Simulation summary

formula & space group & method & result \\
\hline
C10H22Cl2CuN2O8S2 & No. 2 & r2SCAN+rVV10 & electric field gradient Vzz at Cl 0.40 ×10²¹ V/m²; asymmetry parameter η of the Cl EFG tensor 0.88; Cl NQCC (absolute value) 0.783 MHz; highest nuclear quadrupole resonance frequency of chlorine 0.439 MHz \\
CsK(ClO4)2 & R-3m & r2SCAN meta-GGA & convex hull distance ΔE_hull 21 meV atom⁻¹; atomisation energy per atom 2.98 eV/atom; mass per unit volume 2.99 g/cc \\
Cd1 I1 O6 Rh1 & No. 163 & r2SCAN meta-GGA & I–O nearest-neighbor distance 1.92 Å; Rh–O nearest-neighbor distance 2.02 Å; Cd–O nearest-neighbor distance 2.31 Å \\
Li2ThAs2 & P-3m1 & r2SCAN meta-GGA & Li–As nearest-neighbor distance 2.66 Å; Th–As nearest-neighbor distance 2.99 Å \\
Ag1 Nb1 Te2 & No. 8 & r2SCAN+rVV10 & Te 5p orbital occupancy per atom 4.3; centroid of the occupied Te 5p PDOS (EF = 0) -3.51 eV \\
NH4CoPO4·H2O & Pnma & r2SCAN+U+rVV10 & N 2p orbital occupancy per atom 4.2; VBM-referenced center of mass of the occupied N 2p partial DOS -8.15 eV; H 1s orbital occupancy per atom 0.4; VBM-referenced center of mass of the occupied H 1s partial DOS -8.36 eV; Co 3d orbital occupancy per atom 7.2; VBM-referenced center of mass of the occupied Co 3d partial DOS -2.52 eV \\
As8 Ni11 & No. 92 & r2SCAN meta-GGA & mean net atomic charge of Ni from Bader analysis 0.13 e; mean net atomic charge of As from Bader analysis -0.19 e \\
C7H12Cl3NO4S & No. 2 & r2SCAN+rVV10 & DOS effective mass md* of the conduction band 4.2 mₑ; 300 K effective density of conduction-band states NC 2.2e+20 cm⁻³; splitting between the lowest and second-lowest conduction bands 0.03 eV; hole effective mass mh* 13 mₑ; density-of-states mass md* for holes 8.1 mₑ; effective valence band density of states (300 K) 5.8e+20 cm⁻³ \\
BaRhSn & P4/nmm & r2SCAN meta-GGA & V/N 29.1 A^3/atom \\
Ca1 H1 Pd2 Sb1 & No. 63 & r2SCAN meta-GGA & imaginary part of the interband dielectric function at 3 eV 9.1; imaginary part of the interband dielectric function at 5 eV 5.2 \\
Co2Ni3Pt2 & C2/m & r2SCAN meta-GGA & electric field gradient Vzz at Co 3.12 ×10²¹ V/m²; asymmetry parameter η of the Co EFG tensor 0.77; Co NQCC (absolute value) 31.6 MHz; highest nuclear quadrupole resonance frequency of cobalt 6.35 MHz \\
Pd1 Rb2 Se16 & No. 117 & r2SCAN+rVV10 & mh* (ab plane) 0.76 mₑ; effective hole mass along the crystallographic c axis 2.5 mₑ \\